DFT results

When La on Zr's site in monoclinic ZrO2 (space group P21/c) (net spin 3 μB at charge +2 and 2 μB at charge +1) is calculated with HISS (remark: the same atoms are lower as another defect; the host also self-traps holes; from an extrapolated curve; such barriers missed their lab check, and real ones can be far lower), the classical thermal barrier for hole capture from the 1D configuration-coordinate model, starting charge state +1 is 0.06 eV and the non-radiative hole-capture barrier by Marcus theory, starting from charge state +1 is 0.06 eV. When the reaction Hf(N(CH3)2)(NH3)(Cp)* → Hf(N(CH3)2)(Cp)* + NH3* on Hf/N-terminated HfN(100) is calculated with harmonic transition-state theory on RPBE//rev-vdW-DF2, the log10 of the forward rate constant in s⁻¹ at 200 °C is 11.0, the log10 of the forward rate constant in s⁻¹ at 300 °C is 11.4, the log10 of the forward rate constant in s⁻¹ at 400 °C is 11.7 and the base-10 logarithm of the per-site reverse rate constant in s⁻¹ at 300 °C and unit coverages is 1.1. We ran DFT-r2SCAN on disilicon dinitride oxide (space group Cmc2<sub>1</sub>) (sinoite structure, axes c < b < a, uniaxial tension along [010], other stresses relaxed) (remark: on a k-mesh that may miss the band edges) and found that its calculated energy gap E<sub>g</sub> at tensile strain ε = 27.5% is 1.92 eV, its calculated energy gap E<sub>g</sub> at tensile strain ε = 30% is 1.60 eV, its calculated energy gap E<sub>g</sub> at tensile strain ε = 31.2% is 1.44 eV, its calculated energy gap E<sub>g</sub> at tensile strain ε = 31.9% is 1.42 eV and its calculated energy gap E<sub>g</sub> at tensile strain ε = 32.5% is 1.31 eV. We ran DFT (LDA) on polar orthorhombic (Pca21) HfO<sub>2</sub> with Y on 12.5% of the cation sites and compensating vacancies on 3.12% of the O sites ((001) thin film under +2% epitaxial strain, equal biaxial, one Hf<sub>28</sub>Y<sub>4</sub>O<sub>62</sub> SQS supercell, single-domain, Cartesian 1 along the longest lattice vector of the polar cell, 3 along +P with fluorite as the zero of polarization) (remark: not checked against measurements) and found that its piezoelectric stress constant e33 is -1.54 C/m², its piezoelectric stress constant e31 is -1.25 C/m², its piezoelectric stress constant e32 is -1.17 C/m², its piezoelectric stress constant e15 is -0.14 C/m² and its piezoelectric stress constant e24 is 0.53 C/m². When the reaction RhCl(CO)2* → RhCl(CO)* + CO* on Rh(211) precovered with 7.5 NH per nm² (1.07 nm² cell) is calculated with r2SCAN+rVV10//rev-vdW-DF2 (remark: the same calculation in rev-vdW-DF2 missed its lab check on clean surfaces' barriers; the layer rearranges into a higher form than its reference, and a lower one may exist; the slab's lower magnetic state isn't used), the E<sub>TS</sub> relative to the gas-phase reactant is -3.51 eV and the change in apparent activation energy relative to the clean surface, both measured from the gas phase is 1.37 eV. When a C atom (in a molecule with no bond to the surface; bonded to 3 H and C; one of 3 alike) of intact adsorbed dicobalt hexacarbonyl tert-butylacetylene on hydroxylated α-Al2O3(0001), with 15.3 bridging OH per nm² (coverage 0.73 per nm²) is calculated with r2SCAN on r2SCAN+rVV10 geometries, the C Bader charge (ground state) is -0.03 e, the q<sub>Bader</sub>(C) with the core hole (hole charge included) is -1.10 e, the Bader electrons gained by the adsorbate upon core-hole creation (overestimates the charge transfer) is 0.05 and the initial-state C 1s CLS range over like atoms (max − min) is 0.18 eV. We ran DFT-r2SCAN on Si vacancy migration in rhodium silicide (space group Pnma) (self-diffusion, lattice parameters b < a < c, rich limits from the elemental reference phases or the onset of spontaneous vacancy formation, neglecting other compounds) (remark: this method missed its lab check; a lower path may be missing; diffusion in real samples may be far faster) and found that its activation energy of diffusion with equilibrium vacancies, Rh-rich is 2.58 eV and its activation energy of diffusion with equilibrium vacancies, Si-rich is 4.27 eV. When the reaction IrCp(CO)2* → IrCp(CO)* + CO* on Ir(211) precovered with 7.7 O per nm² (1.82 nm² cell) is calculated with harmonic transition-state theory on RPBE//rev-vdW-DF2 (remark: may be too fast, as any rise to the separated fragments isn't counted), the log10(reaction probability per collision from the gas) at 300 °C, site blocking by the layer ignored is -15.4. We ran DFT-r2SCAN on BAs (F-43m) with 6.25% of the As atoms replaced by S (2.3×10²¹ cm⁻³) (periodic neutral impurities, r2SCAN lattice of the undoped host, spin-orbit coupling neglected) (remark: the same calculation in HSE06 missed its lab check) and found that its calculated bandgap shift of the undoped host with the same number of added electrons and a uniform compensating background is -0.019 eV, its optical mass of the pristine host at the same free-electron density with compensating jellium is 0.404 m0 and its unscreened Drude plasma energy with the dopants replaced by jellium at the same free-electron density is 2.79 eV. When the band of the O-H stretch of weakly hydrogen-bonded OH bonded to two Hf (one mode per cell) at the reacting site before the step O-H* + O-HfCl3* → (O)2HfCl2* + HCl (earlier: HfCl4 binds at O-H and loses Cl as HCl; one surface proton had also moved) on hydroxylated (001)-oriented monoclinic HfO<sub>2</sub> surface with 7.6 × 10¹⁴ bridging OH/cm² (in-plane cell area of 1.1 nm²) is calculated with r2SCAN+rVV10 (remark: such values missed their lab check in r2SCAN+rVV10), the vibrational frequency in the harmonic approximation is 3731 cm^-1 and the harmonic wavenumber after deuteration (H → D) is 2716 cm^-1. When Bi_2 cluster on monolayer MoTe<sub>2</sub> (lowest-energy geometry found, no chemical reaction with the support) is calculated with HSE06+D3(BJ)//r2SCAN+rVV10 (remark: the same calculation in r2SCAN+rVV10 missed its lab check), the cluster binding energy per atom vs. separated adatoms on the surface (positive = bound) is 0.96 eV, the detachment energy of one atom to an isolated adatom is 1.93 eV and the cluster binding energy per atom with respect to atoms in vacuum (> 0 if bound) is 1.64 eV. When the reaction MeOH → OMe* + H* (dissociative adsorption) on GaAs(110) surface without adsorbates (A = 1.35 nm² per surface cell) is calculated with transition-state theory on rev-vdW-DF2//r2SCAN+rVV10 (remark: r2SCAN+rVV10 missed its lab check on barriers), the lg(k/s⁻¹), adsorbed state → TS, at 300 °C is 2.0 and the lg(k/s⁻¹), adsorbed state → TS, at 400 °C is 3.6. When the reaction Co(acnac)* + Hacnac(g) → Co(acnac)2* + H* (on O) (acnac = 4-iminopent-2-en-2-olate) at a top Co atom (originally bonded to 5 O) on (100)-oriented CoO with a clean surface (surface area of 1.42 nm² per cell) is calculated with rev-vdW-DF2//r2SCAN+rVV10 (remark: not checked against measurements; another spin state is close in energy; its electronic state is in doubt), the ligand-uptake reaction energy is -1.88 eV. When interstitial Ni at the 90° Shockley partial in Si (space group Fd-3m) (Burgers vector 1/6⟨112⟩, line along ⟨110⟩, glide plane (111), core structure: glide set, with the single-period reconstruction, one defect per 15.4 Å of line) is calculated with DFT-r2SCAN, the d<sub>NN</sub>(Ni), bulk, q = 0 is 2.29 Å, the q_Löwdin(Ni), bulk, defect charge 0 is 0.51 e and the bulk defect relaxation volume (q = 0) is 4.3 Å^3. We ran r2SCAN+rVV10 on the reaction Zr* + 4 F* + 3 Htfac(g) → Zr vacancy + ZrF(tfac)3(g) + 3 HF(g) (tfac = trifluoroacetylacetonate) at a top Zr atom (originally bonded to 6 F) on beta-ZrF<sub>4</sub> (100) (surface area of 1.54 nm² per cell) (remark: this method missed its lab check on which materials etch) and found that its overall energy of reaction per atom etched is 3.12 eV. When a complex of S substituting for O and S substituting for O in α-quartz silica (charge +1, spin 1/2, about C2 symmetry, nucleus: O with 2 Si at 1.59 to 1.63 Å, 3.17 Å from the atom with the most spin, mean of 2 alike) is calculated with r2SCAN on HSE06 geometries (remark: in a test radical the isotropic part was over 25% off the all-electron value), the ¹⁷O A<sub>iso</sub> is -0.44 MHz and the uniaxial hyperfine constant b of the oxygen-17 nucleus (A∥ = a + 2b) is -0.99 MHz.